Calculated properties

## Mg3Ga2O6 (space group R3m)
MACE-MPA-0+D3(BJ) (machine-learned potential) results
formation energy: -2.47 eV/atom

## In4Sb2S3 (space group P-3m1)
HSE06+D3(BJ) results
formation energy: -0.34 eV/atom

## WMoCo2 (space group Cmmm)
PBEsol results
formation energy: 0.00 eV/atom

## Ga2Si2O7 (space group C2/m)
SevenNet-0 (machine-learned potential) results
formation energy: -2.34 eV/atom

## Sc2HfGa (space group P4/mmm)
SevenNet-l3i5 (machine-learned potential) results
formation energy: -0.26 eV/atom

## ZnPtH6 (space group R-3)
r²SCAN results
formation energy: 0.06 eV/atom

## Hf2SnVSe8 (space group P3m1)
r²SCAN results
remark: doubtful: it includes the strain energy of another functional's geometry
formation energy: -1.06 eV/atom

## CaNiCuSi (space group P-6m2)
rev-vdW-DF2 results
remark: doubtful: it includes the strain energy of another functional's geometry
formation energy: -0.43 eV/atom

## SrCa3Pt4Ga2 (space group C2)
BEEF-vdW results
formation energy: -0.90 eV/atom

## InScB2P4 (space group I-42m)
HSE06 results
remark: doubtful: it includes the strain energy of another functional's geometry
formation energy: -0.25 eV/atom

## SrMgZn3 (space group I-4m2)
PBEsol results
formation energy: -0.17 eV/atom

## Cu5Al (space group F-43m)
MS-B86bl results
formation energy: -0.01 eV/atom